| Formula | System | Functional | Remark | Result |
|---|---|---|---|---|
| Ga vacancy with added 2 H near the interface of Si3N4 on the polar faces of Al0.25Ga0.75N | interface 1: metal-face Al$_{0.25}$Ga$_{0.75}$N(0001)/Si$_{3}$N$_{4}$, 3.2 Å into Al$_{0.25}$Ga$_{0.75}$N | hybrid DFT (HSE06) | one site in one model; this method missed its lab check | (+2/+1) charge transition level above the VBM of Al$_{0.25}$Ga$_{0.75}$N 0.31 eV; (+1/0) charge transition level above the VBM of Al$_{0.25}$Ga$_{0.75}$N 0.51 eV; (0/-1) charge transition level above the VBM of Al$_{0.25}$Ga$_{0.75}$N 1.51 eV |
| H interstitial near where Al$_{2}$O$_{3}$ meets the (0001) face of Al$_{0.25}$Ga$_{0.75}$N | 2.4 Å into the Al0.25Ga0.75N from interface 2, the N face, (000-1), of Al0.25Ga0.75N against Al2O3, bonded to 1 N at charge +1, bonded to 2 Al + 1 Ga at charge -1 | hybrid DFT (HSE06) | one site in one model; a metastable level; this method missed its lab check | (0/-1) charge transition level above the VBM of Al$_{0.25}$Ga$_{0.75}$N 1.91 eV; depth of the (0/-1) level below the Al$_{0.25}$Ga$_{0.75}$N conduction band minimum 1.81 eV; (0/-1) charge transition level above the a-Al$_{2}$O$_{3}$ VBM 2.94 eV; E$_{C}$ − E$_{t}$ (0/-1, a-Al$_{2}$O$_{3}$) 2.50 eV |
| a Ga vacancy near the interface of SiO2 on the polar faces of Al0.25Ga0.75N | 5.8 Å into the Al0.25Ga0.75N from interface 1, the metal face, (0001), of Al0.25Ga0.75N against SiO2, at a site bonded to 4 N | TASK | one site in one model; a metastable level in HSE06; the defect moves or rebonds away from this site; includes a wider rearrangement of the stack; not converged with the cell's size; an unsure charge correction; the same calculation in HSE06 missed its lab check | (+3/+2) charge transition level above the VBM of Al$_{0.25}$Ga$_{0.75}$N 1.15 eV |